{"formula": "Co4Ni5", "sg": "I4/mmm, #139", "case": "double counting: fixed, bands: r2scan, kelvin: 600", "xc": "r2SCAN+DMFT at 600 K with a fixed double counting, paramagnetic", "charge gap of the paramagnetic DMFT solution [eV]": 0.0, "DMFT long-time local moment along one axis in the paramagnetic state, maximum over sites [Bohr magnetons]": 0.84, "maximum instantaneous local moment along a single axis (DMFT) [Bohr magnetons]": 1.60}
{"formula": "V4MnFe2", "sg": "C2/m, #12", "case": "double counting: fixed, bands: r2scan, kelvin: 600", "xc": "r2SCAN+DMFT at 600 K with a fixed double counting", "magnetic-ion contribution to the states at the poorer edge of the DMFT gap (0 if there is no gap or a wide band sets it) [%]": 0.00}
{"formula": "Rb4Ba6Ni5Ir5O30", "sg": "R-3m, #166", "xc": "r2SCAN meta-GGA", "cell volume per atom [Å³/atom]": 14}
{"formula": "Cs4(CN)Cl3", "sg": "Aem2, #39", "xc": "HSE06 hybrid DFT", "theoretical electronic band gap [eV]": 6.2}